- bare Pt(111), ordered monolayer of the phosphonic acid C18H39O3P (R-PO(OH)2 → RPO3H* + ½ H2, R = octadecyl), 5 molecules per nm², 1 per cell: BEEF-vdW on rev-vdW-DF2 geometries (remark: not checked against measurements; includes a rearrangement of the surface) average reaction energy per adsorbate (uncoated surface and gas as reference, negative = favourable) -1.16 eV
- clean iridium (111) surface, ordered monolayer of the carboxylic acid C12H25NO2 (R-COOH → RCOO* + ½ H2, R = 11-aminoundecyl), molecules packed at 4.49 per nm², 2 to a cell: r²SCAN+rVV10 on rev-vdW-DF2 geometries (remark: not checked against measurements; a thicker slab probably binds a little more strongly) average reaction energy per adsorbate (uncoated surface and gas as reference, negative = favourable) -1.89 eV
- bare Ni(111), ordered monolayer of the phosphonic acid C12H27O3P (R-PO(OH)2 → RPO3H* + ½ H2, R = dodecyl), 3.21 molecules per nm², 1 per cell: r²SCAN+rVV10 on rev-vdW-DF2 geometries (remark: not checked against measurements) average reaction energy per adsorbate (uncoated surface and gas as reference, negative = favourable) -2.75 eV, substrate work function before coating 5.01 eV
- uncoated beta-Mo2N(001), ordered monolayer of the phosphonic acid C18H39O3P (R-PO(OH)2 → RPO3H* + ½ H2, R = octadecyl), molecules packed at 3.69 per nm², 2 to a cell: BEEF-vdW on rev-vdW-DF2 geometries (remark: not checked against measurements; r2SCAN+rVV10's magnetism here may be an artefact; the uncoated surface has a lower, rebuilt form; protons moved, so the layer isn't quite the equation's product) average reaction energy per adsorbate (uncoated surface and gas as reference, negative = favourable) -3.88 eV